First-principles data

chalcopyrite CuGaTe₂, germanium at the copper position, 1 of 16 replaced / LDA (remark: doubtful: it includes the strain energy of another functional's geometry) / substitution energy E_sub: 1.94 eV
BaPdCl4 (space group Pbcn), Sb substituting for Pd, 1 in 4 / PBEsol / substitution energy E_sub: -0.11 eV
stannite-type Cu₂ZnSnSe₄, scandium at the tin position, 1 of 4 replaced / r2SCAN / substitution energy E_sub: -2.83 eV
Cu₂Al₅ (space group R3̄m), tin at the aluminum position (next to 12 Al), 1 of 35 replaced / OFR2 (remark: doubtful: it includes the strain energy of another functional's geometry) / substitution energy E_sub: 1.06 eV
SrRu₂O₆ (space group P3̄1m), iron at the ruthenium position, 1 of 6 replaced / r2SCAN (remark: doubtful: the cells may be in different spin or electronic states, so their differences needn't come from the stated change) / substitution energy E_sub: -2.79 eV
Ca₂Zn₇In (space group C222), cadmium at the zinc position (site 3 of 5), 1 of 21 replaced / HSE06 (remark: doubtful: it includes the strain energy of another functional's geometry) / substitution energy E_sub: -0.06 eV
ordered BeS₀.₅Se₀.₅ (space group I4̄2d), arsenic at the sulfur position, 1 of 8 replaced / PET-OMat-S (machine-learned potential) / substitution energy E_sub: 2.75 eV
Hg₃Zn₄S₇ (space group I4̄m2), tellurium at the sulfur position (site 2 of 4), 1 of 14 replaced / r²SCAN+SOC (remark: doubtful: it includes the strain energy of another functional's geometry) / substitution energy E_sub: 0.79 eV
SrPt₄As₆ (space group C2/c), tellurium at the arsenic position (site 1 of 3), 1 of 24 replaced / PET-OMat-S (machine-learned potential) / substitution energy E_sub: 0.34 eV
Y2Ir3GaSi4 (space group C222), Al substituting for Si (site 3 of 3), 1 in 12 / r2SCAN / substitution energy E_sub: 0.24 eV
stannite Cu2HgSnSe4 (space group I-42m), Bi substituting for Sn, 1 in 5 / HSE06 (remark: doubtful: it includes the strain energy of another functional's geometry) / substitution energy E_sub: 1.49 eV
WPt₂ (space group Immm), silicon at the tungsten position, 1 of 9 replaced / r2SCAN / substitution energy E_sub: 0.58 eV
V₅S₈ (space group C2/m), ruthenium at the vanadium position (site 1 of 3), 1 of 10 replaced / PET-OMat-S (machine-learned potential) / substitution energy E_sub: 1.16 eV
GeSe₂ (space group I4̄2d), tin at the selenium position, 1 of 32 replaced / HSE06 / substitution energy E_sub: 1.22 eV
Sn3Ge2 (space group C2), In substituting for Sn (site 1 of 6), 1 in 18 / r2SCAN / substitution energy E_sub: 0.15 eV
Mg7In (space group Fm-3m), Pb substituting for In, 1 in 8 / HSE06 (remark: doubtful) / substitution energy E_sub: 0.09 eV
KScTl₂I₆ (space group R3), bromine at the iodine position (site 1 of 2), 1 of 18 replaced / HSE06 / substitution energy E_sub: -0.55 eV
Sc₃Pd₂Ge₄ (space group C2/m), aluminum at the germanium position (9-fold site), 1 of 12 replaced / r²SCAN-L (remark: doubtful: it includes the strain energy of another functional's geometry) / substitution energy E_sub: 0.15 eV
TiRh₄Zn₂Al (space group P4/mmm), tantalum at the titanium position, 1 of 4 replaced / HSE06 / substitution energy E_sub: 0.50 eV
ordered HfS₁.₅Te₀.₅, arsenic at the tellurium position in a sheet, 1 of 6 replaced / r2SCAN / substitution energy E_sub: 1.20 eV
ordered Cd₀.₈Zn₀.₂O (space group R3m), copper at the zinc position, 1 of 4 replaced / r2SCAN / substitution energy E_sub: 2.39 eV
Ti3AlC (space group R-3m), Bi substituting for Ti, 1 in 21 / r2SCAN / substitution energy E_sub: 5.33 eV
L21 TiCo₂Al, germanium at the aluminum position, 1 of 8 replaced / PET-OMat-S (machine-learned potential) / substitution energy E_sub: 0.37 eV
BaSb₂B₂O₇ (space group R32), aluminum at the boron position, 1 of 6 replaced / r2SCAN / substitution energy E_sub: -1.64 eV